Calculated properties

We ran r2SCAN+D3(BJ)-ATM on an atomically thin sheet of InSe₃ (space group P1) (1 layer) (remark: doubtful) and found that its electron affinity is 4.1 eV. We ran DFT (LDA) on cubic Mg₂Si(111) (11.0 Å film) and found that its electron affinity is 3.0 eV. We ran DFT-PBEsol on IrAsTe(001) (space group P2₁/c) (12.4 Å film) and found that its electron affinity is 4.6 eV. We ran BLYP on the (110) surface of gamma-CuI (space group F-43m) (12.6 Å film) and found that its electron affinity is 2.9 eV. When CuI (F-43m) is measured, the electron affinity is 3 eV. We ran DFT-PBEsol on the (100) surface of SrO2 (space group Immm) (6.3 Å film) and found that its electron affinity is 1.6 eV. We ran DFT-PBEsol on In₂GaP₂Sb(010) (space group Imm2) (18.8 Å film) and found that its electron affinity is 4.0 eV. We ran WC on CdTe(010) (space group Pbca) (4.6 Å film) and found that its electron affinity is 3.3 eV. When CdTe (zinc blende, F-43m) is measured, the electron affinity is 4.28 eV (300 K). We ran DFT-HSE06 on LiTiTe₂(101̄0) (space group P3̄m1) (10.1 Å film) (remark: doubtful) and found that its electron affinity is 4.5 eV.